Simulation summary

Q: What does transition-state theory on optB88-vdW//r2SCAN+rVV10 give for methoxo(methyl)bis(methylcyclopentadienyl)hafnium adsorbed on a full inhibitor layer of bis(dimethylamino)dimethylsilane (bound by SiMe2(NMe2)2 + H* → SiC4H12N* + C2H7N; 2.1 per nm²) on amorphous SiO2 with 4.1 OH per nm² (1.45 nm² cell, gas at 10 Pa) (remark: not checked against measurements; one patch of a glass that a learned potential made; the slab has a lower form; with estimated vibrations)?
A: The base-10 logarithm of the equilibrium fractional coverage of the intact adsorbate at 250 °C, without reactions is -3.4.

Task: estimate the PBE0-D3(BJ)//ωB97X-D3(BJ) result for the dissociation of gaseous Be(OH)₂ into Be(OH) and OH (remark: not checked against measurements).
Answer: bond dissociation energy at 0 K 5.67 eV

Task: estimate the LAK with a full core hole on r2SCAN geometries result for an O atom (neighbours Zn at 1.96 Å (which has 4 O), In at 2.18 Å (6 O), In at 2.19 Å (6 O), In at 2.20 Å (6 O)) in In-Ga-Zn oxide (amorphous, 5:1:3 metal atomic ratio) (no defects, quench #1, broadening = 1 eV, energy calibrated to expt. ZnO peak) (remark: such values missed their lab check; a learned potential made the glass).
Answer: E_onset (O K-edge, σ = 0.25 Mb) 531.63 eV, intensity-weighted mean energy of the O K-edge absorption (528–548 eV) 538.52 eV, energy position of peak 1 of 3 in the O K-edge X-ray absorption near-edge structure 535.5 eV, energy position of oxygen K-edge XANES peak 2 of 3 537.2 eV and O K-edge absorption peak energy (3rd of 3 peaks) 541.6 eV

Task: estimate the r²SCAN result for a single C atom inserted into amorphous Ta₃₆Si₁₄N₅₀ (in one cell, at the highest saddle of the easiest endless path, with nearby atoms N 1.37, Ta 2.05, Ta 2.15, Ta 2.43 Å away, without zero-point energy) (remark: not checked against measurements; for H in metallic glasses such barriers are mostly above the measured ones; a learned potential made the glass).
Answer: activation energy of permeation (per atom, from diamond) 3.33 eV and diffusion energy barrier 3.23 eV

Task: estimate the r²SCAN result for an unsupported Ø 0.95 nm nanowire with [100] axial orientation, made of intermetallic PtAl [P2₁3] (24 atoms/cell, cell formula Al₁₂Pt₁₂).
Answer: electronic density of states at the Fermi energy, N(EF) 0.419 states/(eV atom)

Task: estimate the LAK result for Nb2Be17 [R-3m] (r2SCAN structure).
Answer: a-axis ρ₀λ figure of merit in the constant-mean-free-path approximation 15.8 ×10⁻¹⁶ Ω m², (ρ₀λ)_c, constant mean free path 14.1 ×10⁻¹⁶ Ω m² and ρλ (constant λ, from direction-averaged σ) 15.2 ×10⁻¹⁶ Ω m²

Task: estimate the HSE06 on r2SCAN geometries result for N_C substitutional defect in the C core of a pure-edge Lomer dislocation in SiC [F4̄3m] (Burgers vector 1/2⟨110⟩, line along ⟨110⟩, glide plane (001), core structure: 5/7 ring, one defect per 12.3 Å of line) (remark: the same calculation in r2SCAN missed its lab check in Si; the crystal between the cell's cores is strongly sheared).
Answer: defect–dislocation interaction energy, attraction counted as positive, Fermi energy 0.34 eV above the valence band edge 0.98 eV and defect–dislocation interaction energy, attraction counted as positive, Fermi energy 2.18 eV above the valence band edge 0.98 eV

Q: What does RPBE on r2SCAN geometries give for Bi on Mo's site at the top of the slip by 1/2[11-1] on (112) in Mo [Im-3m] (remark: not checked against measurements)?
A: The segregation energy at the site closest to the fault plane (negative = bound) is -1.226 eV.

Q: What does LAK on r2SCAN geometries give for β-Ga₂O₃:Cl (C2/m, [Cl] = 9.5×10²⁰ cm⁻³, on 1.67% of O sites) (periodic array of neutral dopants, site beside 3 Ga (1 of them tetrahedral), at the undoped r2SCAN lattice, no spin-orbit coupling) (remark: the same calculation in HSE06 missed its lab check)?
A: The rigid-band electron optical mass along [100] of the dopant-free host at the same carrier concentration is 0.436 m_e, the conductivity effective mass along b for the undoped host with rigid bands filled to the same electron concentration is 0.425 m_e and the optical mass for E ⊥ ab in the rigid-band model of the undoped crystal at matched electron density is 0.419 m_e.

Task: estimate the transition-state theory on HSE06-D3(BJ)//r2SCAN+rVV10 result for the etch step (*O)2(*SiCl)SiCl + HCl(g) → (*O)2SiCl2 + *SiHCl (HCl breaking the Si-Si dimer bond; O inserted in two of its back bonds) on dimer-reconstructed Si(100)-(2×1) surface with each dimer atom capped by one Cl (simulation cell with a 1.18 nm² cross-section parallel to the surface) (remark: r2SCAN+rVV10 missed its lab check on barriers).
Answer: log10 of the pseudo-first-order rate constant in s⁻¹ per free site, from the gas at 1 Torr and 25 °C -26.7, log10 of the pseudo-first-order rate constant in s⁻¹ per free site, from the gas at 1 Torr and 250 °C -14.1, log10 of the pseudo-first-order rate constant in s⁻¹ per free site, from the gas at 1 Torr and 600 °C -7.2 and log10 of the rate coefficient in s⁻¹ for crossing the activation barrier from the adsorbed state, 25 °C -20.2

Task: estimate the r2SCAN with HSE06 band edges result for W on Hf's site in HfZrO4 [Cmmm] (in the growth that favours it most, with chemical potentials relative to the elements of 0 eV for W and -5.11 eV for Hf) (remark: the host itself is unstable; the chemical potentials are unsure; not checked against measurements).
Answer: formation energy (charge +2, Fermi level at VBM) -5.83 eV, formation energy (charge +1, Fermi level at VBM) -2.84 eV, formation energy (charge 0, Fermi level at VBM) 0.73 eV, formation energy (charge -1, Fermi level at VBM) 4.70 eV and E_form (EF at midgap) -0.53 eV

Task: estimate the PBEsol on HSE06 geometries result for a substitutional nitrogen impurity (N_Ge) in diamond-cubic Ge (at the measured lattice, charge 0, spin 1/2, about C3v symmetry, nucleus: Ge with 4 Ge at 2.45 to 2.48 Å, 4.21 Å from the atom with the most spin, mean of 6 alike) (remark: probably depends on the cell's size; sensitive to the k-mesh; rough, as it's sensitive to the k-mesh; the isotropic part lacks core polarization).
Answer: ⁷³Ge Fermi contact hyperfine interaction -13.8 MHz and uniaxial part (A∥ − A_iso)/2 of the Ge-73 hyperfine tensor -0.47 MHz

Task: estimate the r2SCAN+rVV10 result for a W atom (in Cl4W; bonded to 4 Cl, and to 2 Ru and 2 Al of the surface) of reacted WCl6 (split into Cl4W (on Al and Ru) and 2 × Cl (on Al and Ru)) on clean RuAl(110) (areal coverage of 1.00 per square nanometer) (remark: other products may be lower).
Answer: smallest bond length d(W–Cl) 2.27 angstrom, d_max(W–Cl) 2.67 angstrom, shortest W–Ru_surf bond distance 2.40 angstrom, longest adsorbate–surface W–Ru bond 2.51 angstrom, shortest W–Al_surf bond distance 3.03 angstrom and longest adsorbate–surface W–Al bond 3.12 angstrom

Q: What does r2SCAN ΔSCF on r2SCAN+rVV10 geometries give for an O atom (in C5MoO5; bonded to C; O-C 1.15 Å) of the adsorbed product of the step Mo(CO)6 → Mo(CO)5* + CO on hydroxylated m-HfO₂(1̄11) slab with 2.3 singly coordinated and 2.3 bridge-bonded OH groups per nm² of surface (areal coverage of 0.76 per square nanometer) (remark: its lab check passed, but had no case like this; the product may have lower forms)?
A: The oxygen 1s ionisation energy referred to the adsorbate-free surface's vacuum level after calibration against a single measured line is 537.78 eV, the ΔEB(O 1s) relative to the substrate line is 2.58 eV, the initial-state term of ΔEB(O 1s) relative to the substrate line is 1.88 eV and the final-state contribution to the O 1s core-level shift relative to the substrate peak is 0.70 eV.

Task: estimate the transition-state theory on rev-vdW-DF2//r2SCAN+rVV10 result for the reaction [C5H7O2]* + Hf(NMe2)4 → NMe2* + [C5H7O2]Hf(NMe2)3* (Hf(NMe2)4 = tetrakis(dimethylamido)hafnium) at a full inhibitor layer of acetylacetone (enol) (bound by Hacac → C5H7O2* + ½ H2; 2.7 per nm²), less one molecule per cell, on bare Cu(111) (1.48 nm² cell, gas at 10 Pa) (remark: not checked against measurements; a product has no bond to the surface, and might desorb; from a constrained structure, not a true saddle; the product can fall back, so it assumes a further step that takes 1 s; with estimated vibrations).
Answer: log10(r_net / s⁻¹) per site at 150 °C, competing reactions neglected 0.4, log10(r_net / s⁻¹) per site at 250 °C, competing reactions neglected -3.2 and log10(r_net / s⁻¹) per site at 350 °C, competing reactions neglected -5.7

Task: estimate the HISS result for a silicon dangling bond backed by two Si and one O near the interface of SiO₂ on Si₀.₇₅Ge₀.₂₅(001) biaxially strained to Si (0.7 Å into the Si0.75Ge0.25 from interface 2, total charge +1, reaction: Si-H → bare Si + H in a nearby bond) (remark: one path at one site in one model; the same calculation in HSE06 missed its lab check).
Answer: Ea,rev 0.86 eV

Task: estimate the PBEsol result for interstitial fluorine (Fᵢ) in cubic diamond (C) (at the global minimum of its migration energy profile) (remark: depends on the cell's size; a rival form or path lies close; the same calculation in r2SCAN missed its lab check).
Answer: min eig(Pij), elastic dipole tensor, q = -1, EF − E_VBM = 0 (positive for expansion) 10.1 eV, intermediate principal value of the force dipole tensor (elastic dipole, positive for dilation of the crystal) in the -1 charge state, EF at the valence band top 25.5 eV and highest elastic dipole principal value for the defect with charge -1, Fermi level at the top of the valence band (expansion positive) 71.6 eV

Task: estimate the transition-state theory on ωB97M-V//r2SCAN+rVV10 result for bis(ethylcyclopentadienyl)ruthenium adsorbed on a full inhibitor layer of (dimethylamino)trimethylsilane (bound by SiMe3(NMe2) + H* → SiC3H9* + C2H7N; 2.7 per nm²), less one molecule per cell, on amorphous Al₂O₃ with 7.2 OH/nm² (cell footprint 1.11 nm²) (remark: not checked against measurements; one patch of a glass that a learned potential made; the slab has a lower form; with estimated vibrations).
Answer: Arrhenius parameter Ea of molecular desorption at 250 °C 0.96 eV, log10 of the rate coefficient for molecular desorption in s⁻¹ at 150 °C 6.8, log10 of the rate coefficient for molecular desorption in s⁻¹ at 250 °C 9.0 and log10 of the rate coefficient for molecular desorption in s⁻¹ at 350 °C 10.5

Q: What does r2SCAN-D4//ωB97X-D3(BJ) give for the reactant complex of the gas-phase oxygen transfer RhCl(PF3) + N2O → RhOCl(PF3) + N2 (triplet) (remark: not checked against measurements)?
A: The enthalpy relative to the separated reactants at 298 K is -30.9 kJ mol⁻¹.

Task: estimate the HSE06 result for intermetallic YNiGa [Pnma] (relaxed using the r2SCAN functional, b the shortest axis and c the longest).
Answer: a-axis ρ₀λ figure of merit in the constant-mean-free-path approximation 15.0 ×10⁻¹⁶ Ω m², product of bulk resistivity and electron mean free path for current along b, with constant mean free path 13.3 ×10⁻¹⁶ Ω m², (ρ₀λ)_c, constant mean free path 24.1 ×10⁻¹⁶ Ω m² and ρλ (constant λ, from direction-averaged σ) 16.4 ×10⁻¹⁶ Ω m²

Q: What does binary-encounter-Bethe (BEB) theory on Hartree-Fock orbitals with an ωB97M-V threshold give for gaseous YCl3(CO) (name: carbonyltrichloroyttrium) (remark: not checked against measurements; Hartree-Fock's electronic state may differ from DFT's)?
A: The total electron impact ionisation cross-section at 12 eV is 0.0775 Å², the total electron impact ionisation cross-section at 15 eV is 1.97 Å², the total electron impact ionisation cross-section at 20 eV is 5.60 Å², the total electron impact ionisation cross-section at 30 eV is 10.4 Å², the total electron impact ionisation cross-section at 50 eV is 14.4 Å² and the total electron impact ionisation cross-section at 70 eV is 15.3 Å².

Q: What does HSE06 on r2SCAN geometries give for an O atom (bonded to 3 In at 2.02 to 2.12 Å) in amorphous InGaZnO4 of low density (4.75 g/cm³) (defect-free, quenched sample 3) (remark: such values missed their lab check; a learned potential made the glass)?
A: The ¹⁷O quadrupolar coupling constant C_Q is 3.89 MHz.

Task: estimate the B2GP-PLYP-D3(BJ)//ωB97X-D3(BJ) result for gaseous RuF2(NH2) (name: amidodifluororuthenium) (remark: a ground state's spin is unsure).
Answer: ΔE_elec (quartet − doublet) 0.05 eV

Task: estimate the r2SCAN with semicore states result for an In atom (bonded to 6 O at 2.12 to 2.51 Å) in In-Ga-Zn oxide (amorphous, 2:1:3 metal atomic ratio) (undefected host, quenched structure no. 2) (remark: such values missed their lab check, which had only other elements; a learned potential made the glass).
Answer: ¹¹⁵In nuclear quadrupole coupling constant (C_Q) 243 MHz